Simulation summary

DFT-r2SCAN predicts that Al substituting for Si at the (011) twin boundary in MnP-type NiSi (most stable site, one solute atom per 0.66 nm²) has a shortest Al-Ni distance from the solute of 2.38 Å, a shortest Al-Si distance from the solute of 2.63 Å, a Bader charge of the Al solute of 1.97 e and a Voronoi volume of the Al solute of 13.2 Å³.
DFT-r2SCAN predicts that Al on the Si site at the Σ11 (113)[1-10] symmetric tilt grain boundary in fluorite NiSi$_2$ (solute at its minimum-energy site, area per solute 0.72 nm²) has a shortest Al-Ni distance from the solute of 2.46 Å, a shortest Al-Si distance from the solute of 2.49 Å, a Bader charge of the Al solute of 2.04 e and a Voronoi volume of the Al solute of 15.6 Å³.